compound & space group & system & functional & remark & K$_0$ [GPa] \\
\hline
VRh$_6$In & P4/mmm, No. 123 & - & DFT-PBEsol & - & 247 \\
CoPdNi$_4$ & C2/m, No. 12 & - & PET-OMat-S (machine-learned potential) & - & 189 \\
MnAl$_2$TiO$_6$ & R3, No. 146 & - & DFT-r2SCAN & not the ground state & 216 \\
Cs$_2$ScAlC$_4$O$_{12}$ & P-1, No. 2 & - & SevenNet-0 (machine-learned potential) & - & 46 \\
In3TlAl2Sb6 & Pmm2 & - & PET-MAD-S 1.6 (machine-learned potential) & - & 44 \\
ordered Hf$_{0.5}$Zr$_{0.5}$TiVRu & P-4m2, No. 115 & cell parameters taken from HfZrTi$_2$Mn$_2$Ru$_2$ & DFT-r2SCAN & doubtful & 198 \\
Al$_2$Te$_3$ & Imm2, No. 44 & - & DFT-r2SCAN & - & 26 \\
Ta7VC4 & Pm & - & PET-MAD-S 1.6 (machine-learned potential) & - & 250 \\
MnIr$_7$ & I4/mmm, No. 139 & - & SevenNet-l3i5 (machine-learned potential) & - & 334 \\
VNiSi & P6$_3$/mmc, No. 194 & - & DFT-PBEsol & - & 220 \\
BePbPSb & Cc, No. 9 & cell parameters taken from BeSnPSb & DFT-PBEsol & - & 68 \\
Zr$_4$O$_2$SbS & P-6m2, No. 187 & - & DFT-PBEsol & - & 158 \\
Ir$_2$NiCuAl$_4$ & Amm2, No. 38 & - & DFT-r2SCAN & - & 198 \\
MnFePdNi & Pmmm & - & PET-OMat-S (machine-learned potential) & - & 91 \\
CoPt$_3$Ni$_4$ & C2/m, No. 12 & - & EAM (force field) & - & 200 \\
Pb4HgS3Se2 & I4/mmm & - & DFT-PBEsol & - & 51 \\
Cd2HgBeTe4 & Cm & - & PET-OMat-S (machine-learned potential) & - & 38 \\
Ag$_2$AuIn$_4$ & C2/m, No. 12 & - & DFT-PBEsol & - & 57 \\
Li2MnGeSe4 & I-42m & - & PET-OMat-S (machine-learned potential) & - & 35 \\
Zr3PtNiAgAl3 & P-6 & - & DFT-PBEsol & - & 144 \\
Pt$_{10}$GaPb & Pmmm, No. 47 & - & DFT-r2SCAN & - & 226 \\
Cs2LuScTe4 & R-3m & - & DFT-PBEsol & - & 31 \\
Cd4HgSTe4 & R3m & - & PET-OMAD-S (machine-learned potential) & - & 42 \\
Ag3Mn3VSe8 & R-3m & - & PET-OMat-S (machine-learned potential) & - & 54 \\